DFT (PBEsol) run on Lu2ZnSb in Amm2 finished: intrinsic resistivity at 300 K = 35.9 μΩ·cm